Q: What does MACE-MPA-0 (machine-learned potential) give for L12 TiIr3 (Pm-3m) (-1% biaxial strain parallel to (111))?
A: The E(ε) − E(0) is 6.256 meV atom⁻¹ and the mean biaxial stress (tension positive) is -7.043 GPa.

Q: What does SevenNet-0 (machine-learned potential) give for Sr2CuO3 (Immm) (+1.2% biaxial strain parallel to (001))?
A: The E(ε) − E(0) is 2.071 meV atom⁻¹ and the mean biaxial stress (tension positive) is 1.819 GPa.

Task: estimate the PET-OMat-S (machine-learned potential) result for Zn3MoN4 (Pmn2_1) (-1% biaxial strain parallel to (001)).
Answer: E(ε) − E(0) 2.054 meV atom⁻¹ and mean biaxial stress (tension positive) -2.659 GPa

Q: What does DFT-LDA give for PbF4 (I4/mmm) (+0.5% biaxial strain parallel to (001))?
A: The E(ε) − E(0) is 0.538 meV atom⁻¹ and the mean biaxial stress (tension positive) is 1.292 GPa.

Task: estimate the DFT (PBEsol) result for Ba3MoO6 (C2/m) (+0.75% biaxial strain parallel to (001)).
Answer: E(ε) − E(0) 0.595 meV atom⁻¹ and mean biaxial stress (tension positive) 0.771 GPa

Task: estimate the PET-OMAD-S (machine-learned potential) result for InGaAlN3 (P3m1) (+1% strain applied along the [0001] axis).
Answer: E(ε) − E(0) 1.177 meV atom⁻¹ and applied uniaxial stress (σ > 0 for tension) 3.057 GPa

Task: estimate the DFT (PBEsol) result for wurtzite BeO (-1% biaxial strain parallel to (10-10)).
Answer: E(ε) − E(0) 2.322 meV atom⁻¹ and mean biaxial stress (tension positive) -5.066 GPa

Task: estimate the rev-vdW-DF2 result for CdZn2SSe2 (Cm) (+3% uniaxial strain along [100]).
Answer: E(ε) − E(0) 6.204 meV atom⁻¹ and applied uniaxial stress (σ > 0 for tension) 2.293 GPa

Task: estimate the r2SCAN+SOC result for Mg2La2Pd (I4/mmm) (+3% biaxial strain in (001), no Poisson relaxation).
Answer: E(ε) − E(0) 14.27 meV atom⁻¹ and mean biaxial stress (tension positive) 2.680 GPa

Task: estimate the HSE06 hybrid DFT result for Co4Ga3Ge (P4/mmm) (-0.5% uniaxial strain along [110]) (remark: doubtful).
Answer: E(ε) − E(0) 0.203 meV atom⁻¹ and applied uniaxial stress (σ > 0 for tension) -1.036 GPa

Task: estimate the r2SCAN meta-GGA result for InGaN2 (P-4m2) (+2% biaxial strain in (100), no Poisson relaxation).
Answer: E(ε) − E(0) 12.24 meV atom⁻¹ and mean biaxial stress (tension positive) 7.248 GPa

Q: What does r2SCAN meta-GGA give for CsLiI2 (P4/nmm) (-1.5% strain applied along the [001] axis)?
A: The E(ε) − E(0) is 0.760 meV atom⁻¹ and the applied uniaxial stress (σ > 0 for tension) is -0.392 GPa.